Simulation summary

Compound  Symmetry  Functional  Result
NaZn5  P6/mmm  r2SCAN meta-GGA  zinc 3d density of states at the Fermi energy per eV per zinc atom 0.005
Y2InSi2  Pbam  r2SCAN meta-GGA  yttrium 4d density of states at the Fermi energy per eV per yttrium atom 0.41; indium 5s density of states at the Fermi energy per eV per indium atom 0.12; indium 5p density of states at the Fermi energy per eV per indium atom 0.18; silicon 3p density of states at the Fermi energy per eV per silicon atom 0.13
Ir2PdZn6  P-31m  r2SCAN meta-GGA  iridium 5d density of states at the Fermi energy per eV per iridium atom 0.53; palladium 4d density of states at the Fermi energy per eV per palladium atom 0.12; zinc 3d density of states at the Fermi energy per eV per zinc atom 0.007
SrNb2As2  I4/mmm  r2SCAN meta-GGA  strontium 4d density of states at the Fermi energy per eV per strontium atom 0.093; niobium 4d density of states at the Fermi energy per eV per niobium atom 0.71; arsenic 4s density of states at the Fermi energy per eV per arsenic atom 0.026; arsenic 4p density of states at the Fermi energy per eV per arsenic atom 0.16